Within r2SCAN meta-GGA, BaTi3Nb4O17 (Cmcm) is found to have a theoretical density of 4.86 g/cm^3, a formation energy ΔEcp relative to the most competing phases of 15 meV/atom and an E_coh per atom of 6.72 eV/atom.

Mg4Ni (I4/m) was studied in r2SCAN meta-GGA, where its theoretical density equals 2.79 g/cm^3, its formation energy ΔEcp relative to the most competing phases equals 21 meV/atom, its E_coh per atom equals 2.35 eV/atom and its electronic DOS g(EF) equals 0.33 per eV per atom.

BaTi2Nb2O6 (P4/mmm) was studied in HSE06 hybrid DFT, where its atomic volume equals 12.4 Å³ per atom.

Lu2Se (P6_3/mmc) (spin polarisation off) was studied in r2SCAN meta-GGA, where its atomic volume equals 25.7 Å³ per atom.